Compound  System  Method  Remark  Result
am-InGaZnO4  10 O atoms (those within 4 Å of the defect) at interstitial H (charge -1; as H on metal; nearest metals Zn at 1.8 Å, Ga at 1.8 Å, In at 2.1 Å, In at 2.7 Å and Zn at 3.1 Å)  r2SCAN  not checked against measurements; a learned potential made the glass; usually not the lowest form at this charge; without the cell's charged background, about 0.2 eV higher per unit of positive charge  initial-state contribution to the mean oxygen 1s binding-energy shift from the same atoms in the absence of the defect -0.14 eV
amorphous In-Ga-Zn-O (In:Ga:Zn = 1:1:2)  12 O atoms (those within 4 Å of the defect) at an O vacancy (charge 0; the missing O was bonded to 1 In, 1 Ga and 2 Zn; nearest metals Zn at 1.6 Å, In at 1.9 Å, Zn at 2.3 Å, Ga at 2.5 Å and Zn at 3.2 Å)  r2SCAN  not checked against measurements; a learned potential made the glass; it may ionize in a larger cell; includes a lasting rearrangement of the glass  initial-state contribution to the mean oxygen 1s binding-energy shift from the same atoms in the absence of the defect -0.06 eV
amorphous oxide of Ga and Zn in the atomic ratio 2:1  11 O atoms (those within 4 Å of the defect) at an O vacancy (charge +2; the missing O was bonded to 3 Ga; nearest metals Ga at 2.4 Å, Ga at 2.5 Å, Ga at 2.6 Å, Ga at 2.8 Å and Zn at 3.0 Å)  r2SCAN  not checked against measurements; a learned potential made the glass; includes a lasting rearrangement of the glass; without the cell's charged background, about 0.2 eV higher per unit of positive charge  initial-state contribution to the mean oxygen 1s binding-energy shift from the same atoms in the absence of the defect 0.08 eV
amorphous oxide of In and Zn in the atomic ratio 1:1  10 non-hydroxyl O atoms (those within 4 Å of the defect) at interstitial H (charge +1; as a hydroxyl; nearest metals Zn at 2.3 Å, Zn at 2.5 Å, In at 2.7 Å, Zn at 2.7 Å and In at 2.9 Å)  r2SCAN  not checked against measurements; a learned potential made the glass; includes a lasting rearrangement of the glass; without the cell's charged background, about 0.2 eV higher per unit of positive charge  initial-state contribution to the mean oxygen 1s binding-energy shift from the same atoms in the absence of the defect -0.03 eV
amorphous In-Ga-Zn oxide (In:Ga:Zn = 1:1:4)  12 non-hydroxyl O atoms (those within 4 Å of the defect) at interstitial H (charge +1; as a hydroxyl; nearest metals Zn at 2.3 Å, Zn at 2.4 Å, Zn at 2.4 Å, In at 2.5 Å and Zn at 2.6 Å)  r2SCAN  not checked against measurements; a learned potential made the glass; includes a lasting rearrangement of the glass; without the cell's charged background, about 0.2 eV higher per unit of positive charge  initial-state contribution to the mean oxygen 1s binding-energy shift from the same atoms in the absence of the defect 0.07 eV
am-In2O3  12 O atoms (those within 4 Å of the defect) at interstitial H (charge -1; as H on metal; nearest metals In at 1.8 Å, In at 2.0 Å, In at 3.1 Å, In at 3.4 Å and In at 3.4 Å)  r2SCAN  not checked against measurements; a learned potential made the glass; usually not the lowest form at this charge; includes a lasting rearrangement of the glass; without the cell's charged background, about 0.2 eV higher per unit of positive charge  initial-state contribution to the mean oxygen 1s binding-energy shift from the same atoms in the absence of the defect -0.10 eV
amorphous In-Ga-Zn-O (In:Ga:Zn = 1:4:1)  15 O atoms (those within 4 Å of the defect) at an O vacancy holding one H (charge -1; as H on metal; the missing O was bonded to 1 In and 2 Ga; nearest metals Ga at 1.4 Å, In at 1.9 Å, Ga at 2.1 Å, In at 3.4 Å and Ga at 3.5 Å)  r2SCAN  not checked against measurements; a learned potential made the glass; metals trap two of the electrons, and in HSE06 such forms are almost never as stable as charge +1; without the cell's charged background, about 0.2 eV higher per unit of positive charge  initial-state contribution to the mean oxygen 1s binding-energy shift from the same atoms in the absence of the defect -0.22 eV
amorphous In-Ga-Zn-O (In:Ga:Zn = 10:1:1)  14 non-hydroxyl O atoms (those within 4 Å of the defect) at interstitial H (charge +1; as a hydroxyl; nearest metals In at 2.5 Å, In at 2.6 Å, In at 2.8 Å, In at 2.9 Å and In at 2.9 Å)  r2SCAN  not checked against measurements; a learned potential made the glass; the structure isn't a minimum in HSE06; includes a lasting rearrangement of the glass; without the cell's charged background, about 0.2 eV higher per unit of positive charge  initial-state contribution to the mean oxygen 1s binding-energy shift from the same atoms in the absence of the defect 0.02 eV
bilayer of a-La2O3 on top of a-HfO2  model's 7 O atoms bonded to two La and one Hf in the amorphous La2O3 in a stack  PBEsol on HSE06 geometries  atoms' shifts narrowly missed their lab check; one small model of the interface  average initial-state oxygen 1s core-level binding energy shift with respect to the mean line position within the amorphous La2O3 0.34 eV; minimum initial-state O 1s core-level shift relative to the mean line inside the amorphous La2O3 0.09 eV; max initial-state ΔEB(O 1s) relative to the average EB inside the amorphous La2O3 0.54 eV
amorphous In-Ga-Zn-O (In:Ga:Zn = 1:2:1)  12 O atoms (those within 4 Å of the defect) at interstitial H (charge -1; as H on metal; nearest metals Zn at 1.8 Å, In at 1.9 Å, Zn at 2.8 Å, Ga at 3.0 Å and Zn at 3.2 Å)  r2SCAN  not checked against measurements; a learned potential made the glass; usually not the lowest form at this charge; includes a lasting rearrangement of the glass; without the cell's charged background, about 0.2 eV higher per unit of positive charge  initial-state contribution to the mean oxygen 1s binding-energy shift from the same atoms in the absence of the defect -0.13 eV
amorphous oxide of Ga and Zn in the atomic ratio 1:1  13 O atoms (those within 4 Å of the defect) at interstitial H (charge -1; as H on metal; nearest metals Zn at 1.7 Å, Zn at 1.8 Å, Ga at 2.5 Å, Zn at 3.1 Å and Ga at 3.3 Å)  r2SCAN  not checked against measurements; a learned potential made the glass; usually not the lowest form at this charge; without the cell's charged background, about 0.2 eV higher per unit of positive charge  initial-state contribution to the mean oxygen 1s binding-energy shift from the same atoms in the absence of the defect -0.18 eV
bilayer of a-HfO2 on top of a-InGaZnO4  model's 16 O atoms bonded to four Hf in the amorphous HfO2 in a stack  PBEsol on HSE06 geometries  atoms' shifts narrowly missed their lab check; one small model of the interface; the band offset between the layers probably has the wrong sign  average initial-state oxygen 1s core-level binding energy shift with respect to the mean line position within the amorphous InGaZnO4 -0.63 eV; minimum initial-state O 1s core-level shift relative to the mean line inside the amorphous InGaZnO4 -0.96 eV; max initial-state ΔEB(O 1s) relative to the average EB inside the amorphous InGaZnO4 -0.33 eV
amorphous Al2O3 film on ZnO(11-20)  model's 13 O atoms bonded to three Zn and one Al in the ZnO in a stack  PBEsol on HSE06 geometries  atoms' shifts narrowly missed their lab check; one small model of the interface  mean initial-state O 1s binding energy shift relative to the average in the ZnO interior 0.05 eV; min ΔEB(O 1s, initial state) relative to the ZnO interior mean -0.43 eV; highest initial-state O 1s core-level shift with respect to the mean in the ZnO interior 0.31 eV
amorphous SiO2 on amorphous InGaZnO4 (model 2)  model's 5 O atoms bonded to one In and one Si in the amorphous SiO2 in a stack  PBEsol on HSE06 geometries  atoms' shifts narrowly missed their lab check; one small model of the interface; includes this model's interface dipole  average initial-state oxygen 1s core-level binding energy shift with respect to the mean line position within the amorphous InGaZnO4 -0.90 eV; minimum initial-state O 1s core-level shift relative to the mean line inside the amorphous InGaZnO4 -1.37 eV; max initial-state ΔEB(O 1s) relative to the average EB inside the amorphous InGaZnO4 -0.52 eV
amorphous In-Ga-Zn-O (In:Ga:Zn = 1:3:2)  12 O atoms (those within 4 Å of the defect) at an O vacancy holding one H (charge +1; as H on metal; the missing O was bonded to 2 In and 1 Ga; nearest metals Ga at 1.8 Å, In at 2.1 Å, In at 2.2 Å, Ga at 3.1 Å and Ga at 3.2 Å)  r2SCAN  not checked against measurements; a learned potential made the glass; without the cell's charged background, about 0.2 eV higher per unit of positive charge  initial-state contribution to the mean oxygen 1s binding-energy shift from the same atoms in the absence of the defect 0.27 eV
monoclinic HfO2(001) on amorphous SiO2  model's 23 O atoms bonded to two Hf and one Si in the amorphous SiO2 in a stack  PBEsol on HSE06 geometries  atoms' shifts narrowly missed their lab check; one small model of the interface; includes this model's interface dipole  mean initial-state O 1s binding-energy shift (relative to the mean line inside the monoclinic HfO2) 0.16 eV; lowest initial-state O 1s binding-energy shift (relative to the mean line inside the monoclinic HfO2) -0.34 eV; highest initial-state O 1s binding-energy shift (relative to the mean line inside the monoclinic HfO2) 0.72 eV
amorphous In-Ga-Zn-O (In:Ga:Zn = 3:1:1)  11 non-hydroxyl O atoms (those within 4 Å of the defect) at interstitial H (charge -1; as a hydroxyl; nearest metals In at 2.5 Å, In at 2.6 Å, In at 2.7 Å, Zn at 2.8 Å and In at 2.8 Å)  r2SCAN  not checked against measurements; a learned potential made the glass; metals trap two of the electrons, and in HSE06 such forms are almost never as stable as charge +1; includes a lasting rearrangement of the glass; without the cell's charged background, about 0.2 eV higher per unit of positive charge  initial-state contribution to the mean oxygen 1s binding-energy shift from the same atoms in the absence of the defect -0.09 eV
amorphous In-Ga-Zn-O (In:Ga:Zn = 4:2:3)  13 O atoms (those within 4 Å of the defect) at an O vacancy holding one H (charge +1; as H on metal; the missing O was bonded to 2 In and 1 Ga; nearest metals Ga at 1.6 Å, In at 2.1 Å, In at 2.9 Å, In at 3.1 Å and Ga at 3.2 Å)  r2SCAN  not checked against measurements; a learned potential made the glass; without the cell's charged background, about 0.2 eV higher per unit of positive charge  initial-state contribution to the mean oxygen 1s binding-energy shift from the same atoms in the absence of the defect -0.11 eV